At the MS-PBEl level, a (1 0 0)-oriented surface of tetragonal OsSi₃Th [I4mm] (10.5 Å slab) shows a workfunction of 4.03 eV.

At the HSE06 hybrid DFT level, a (1 1 1)-oriented surface of L12 AgPd₃ (11.3 Å slab) shows a workfunction of 5.08 eV.

At the GGA-PBEsol level, a (0 0 1)-oriented surface of cubic AgAl [Fd3̄m] (8.0 Å slab) shows a workfunction of 4.41 eV.

At the DFT-LDA level, a thin film exposing the (110) face of Co₂MgNb (approximately 11 Å thick, with In on the outermost Mg sites) shows a workfunction of 4.61 eV.